Simulation summary

Calculations on CuHg<sub>2</sub>GaS<sub>4</sub> (space group I-4, #82) with r2SCAN + SOC (remark: The undoped crystal's own electrons and holes change the coefficient by 10 μV/K or more up to 10¹⁸ per cm³ at 300 K, up to 10²⁰ at 600 K and up to 10²⁰ at 900 K, and the second set's often at heavier doping and lower temperature too. Those values, of which some even have their sign reversed, hang on the gap, and on giving electrons and holes the same relaxation time. r2SCAN usually makes a gap too narrow. HSE06 gives these bands a gap of 0.97 eV) yield a undoped conductivity over relaxation time (300 K) of 0.075 ×10¹⁸ per Ω m s, a undoped conductivity over relaxation time (600 K) of 0.76 ×10¹⁸ per Ω m s and a undoped conductivity over relaxation time (900 K) of 2.0 ×10¹⁸ per Ω m s.

With r2SCAN + SOC, we obtain for Cd<sub>2</sub>P<sub>3</sub>Cl (space group C2/c, #15) a undoped conductivity over relaxation time (best conducting, 900 K) of 0.00095 ×10¹⁸ per Ω m s, a undoped conductivity over relaxation time (second, 900 K) of 0.00078 ×10¹⁸ per Ω m s and a undoped conductivity over relaxation time (third, 900 K) of 0.00052 ×10¹⁸ per Ω m s.

Calculations on AgInP<sub>2</sub>Se<sub>6</sub> (space group P-31c, #163) with r2SCAN + SOC (remark: The undoped crystal's own electrons and holes change the coefficient by 10 μV/K or more up to 10¹⁹ per cm³ at 900 K, and the second set's often at heavier doping and lower temperature too. Those values hang on the gap, and on giving electrons and holes the same relaxation time. r2SCAN usually makes a gap too narrow. HSE06 gives these bands a gap of 1.42 eV) yield a undoped conductivity over relaxation time (a, 600 K) of 0.0012 ×10¹⁸ per Ω m s, a undoped conductivity over relaxation time (a, 900 K) of 0.044 ×10¹⁸ per Ω m s, a undoped conductivity over relaxation time (c, 600 K) of 0.00071 ×10¹⁸ per Ω m s and a undoped conductivity over relaxation time (c, 900 K) of 0.026 ×10¹⁸ per Ω m s.

Calculations on DyPdSb (space group P63mc) with r2SCAN + SOC (remark: The undoped crystal's own electrons and holes change the coefficient by 10 μV/K or more up to 10²⁰ per cm³ at 300 K, up to 10²⁰ at 600 K and up to 10²⁰ at 900 K, and the second set's often at heavier doping and lower temperature too. Those values, of which some even have their sign reversed, hang on the overlap, and on giving electrons and holes the same relaxation time. In the DFT code and without spin-orbit coupling, HSE06 gives these bands no gap) yield a undoped conductivity over relaxation time (a, 300 K) of 27 ×10¹⁸ per Ω m s, a undoped conductivity over relaxation time (a, 600 K) of 31 ×10¹⁸ per Ω m s, a undoped conductivity over relaxation time (a, 900 K) of 36 ×10¹⁸ per Ω m s, a undoped conductivity over relaxation time (c, 300 K) of 13 ×10¹⁸ per Ω m s, a undoped conductivity over relaxation time (c, 600 K) of 15 ×10¹⁸ per Ω m s and a undoped conductivity over relaxation time (c, 900 K) of 18 ×10¹⁸ per Ω m s.

With r2SCAN + SOC, we obtain for PbP<sub>7</sub> (space group P2<sub>1</sub>/c, #14) (remark: The undoped crystal's own electrons and holes change the coefficient by 10 μV/K or more up to 10¹⁸ per cm³ at 900 K, and the second set's often at heavier doping and lower temperature too. Those values hang on the gap, and on giving electrons and holes the same relaxation time. r2SCAN usually makes a gap too narrow. HSE06 gives these bands a gap of 1.21 eV) a undoped conductivity over relaxation time (600 K) of 0.0014 ×10¹⁸ per Ω m s and a undoped conductivity over relaxation time (900 K) of 0.045 ×10¹⁸ per Ω m s.

Calculations on Sr<sub>3</sub>Zn<sub>2</sub>P<sub>4</sub> (space group C2/m, #12) with r2SCAN + SOC (remark: The undoped crystal's own electrons and holes change the coefficient by 10 μV/K or more up to 10²⁰ per cm³ at 300 K, up to 10²⁰ at 600 K and up to 10²⁰ at 900 K, and the second set's often at heavier doping and lower temperature too. Those values, of which some even have their sign reversed, hang on the overlap, and on giving electrons and holes the same relaxation time. r2SCAN can close a real gap. HSE06 gives these bands a gap of 0.26 eV) yield a undoped conductivity over relaxation time (third, 300 K) of 0.69 ×10¹⁸ per Ω m s, a undoped conductivity over relaxation time (third, 600 K) of 0.71 ×10¹⁸ per Ω m s and a undoped conductivity over relaxation time (third, 900 K) of 0.72 ×10¹⁸ per Ω m s.

With HSE06 + SOC, we obtain for IrBiAs (space group P2<sub>1</sub>/c, #14) a undoped conductivity over relaxation time (third, 300 K) of 0.0013 ×10¹⁸ per Ω m s, a undoped conductivity over relaxation time (third, 600 K) of 0.11 ×10¹⁸ per Ω m s and a undoped conductivity over relaxation time (third, 900 K) of 0.67 ×10¹⁸ per Ω m s.

Calculations on MgSnAsP (space group Cc, #9) with HSE06 + SOC yield a undoped conductivity over relaxation time (900 K) of 0.00011 ×10¹⁸ per Ω m s.

With HSE06 + SOC, we obtain for BaSrAuSb (space group F-43m) a undoped conductivity over relaxation time (600 K) of 0.0067 ×10¹⁸ per Ω m s and a undoped conductivity over relaxation time (900 K) of 0.18 ×10¹⁸ per Ω m s.

Calculations on AgTaS3 (space group Cmcm) with r2SCAN + SOC (remark: The undoped crystal's own electrons and holes change the coefficient by 10 μV/K or more up to 10¹⁹ per cm³ at 300 K, up to 10²⁰ at 600 K and up to 10²⁰ at 900 K, and the second set's often at heavier doping and lower temperature too. Those values hang on the gap, and on giving electrons and holes the same relaxation time. r2SCAN usually makes a gap too narrow. HSE06 gives these bands a gap of 0.41 eV) yield a undoped conductivity over relaxation time (c, 300 K) of 1.4 ×10¹⁸ per Ω m s, a undoped conductivity over relaxation time (c, 600 K) of 4.1 ×10¹⁸ per Ω m s and a undoped conductivity over relaxation time (c, 900 K) of 7.5 ×10¹⁸ per Ω m s.

Calculations on GeSe<sub>2</sub> (space group Fdd2, #43) with r2SCAN + SOC (remark: The holes are so heavy that they may hop rather than move in bands, which the calculation assumes) yield a undoped conductivity over relaxation time (900 K) of 0.00014 ×10¹⁸ per Ω m s.

Calculations on CaRh2Ge2 (space group I4/mmm) with r2SCAN + SOC (remark: The undoped crystal's own electrons and holes change the coefficient by 10 μV/K or more up to 10²¹ per cm³ at 300 K, up to 10²¹ at 600 K and up to 10²¹ at 900 K, and the second set's often at heavier doping and lower temperature too. Those values hang on the overlap, and on giving electrons and holes the same relaxation time. HSE06 gives these bands no gap) yield a undoped conductivity over relaxation time (a, 300 K) of 300 ×10¹⁸ per Ω m s, a undoped conductivity over relaxation time (a, 600 K) of 300 ×10¹⁸ per Ω m s, a undoped conductivity over relaxation time (a, 900 K) of 300 ×10¹⁸ per Ω m s, a undoped conductivity over relaxation time (c, 300 K) of 560 ×10¹⁸ per Ω m s, a undoped conductivity over relaxation time (c, 600 K) of 560 ×10¹⁸ per Ω m s and a undoped conductivity over relaxation time (c, 900 K) of 550 ×10¹⁸ per Ω m s.